Simulation summary

| crystal | symmetry | case | functional | remark | result |
|---|---|---|---|---|---|
| Al₃CuFe₂ (110) surface | P4/mmm, tetragonal | 6.1 Å thick film | LDA | - | work function 4.97 eV |
| GeHfO₄ (100) surface | P4̄2₁m, tetragonal | 4.6 Å thick film | rSCAN | doubtful: it includes the strain energy of another functional's geometry | surface energy 1.28 J/m² |
| Ge₆NbSc₉ | P3̄1m, trigonal | far configuration | HSE06 | doubtful: it includes the strain energy of another functional's geometry | interaction energy of the pair (negative for attraction) -0.429 eV |
| As₄Fe | C2/m, monoclinic | C_As (next to 3 As and 1 Fe), sublattice concentration 1/24 | HSE06 | - | calculated widest gap near the Fermi level 0.349 eV; calculated gap between filled and empty levels 0.000 eV |